Simulation summary

| Crystal | Space group | Functional | Wulff-averaged surface energy from slabs optimized solely with a machine-learned force field [J/m²] | Percentage of total facet area on the dominant form of the equilibrium habit, from slabs relaxed by a machine-learned force field (MLFF) alone [%] | Flatness of the equilibrium crystal shape from slabs relaxed only with a machine-learned interatomic potential | Elongation ratio of the Wulff construction (ML-potential-relaxed slabs, no DFT relaxation) | Wulff shape sphericity from slabs relaxed only with a machine-learned potential |
|---|---|---|---|---|---|---|---|
| K2LiAlH6 | R-3m | PET-OMat, on slabs that it relaxed and DFT didn't | 0.31 | 68 | 1 | 1.47 | 0.89 |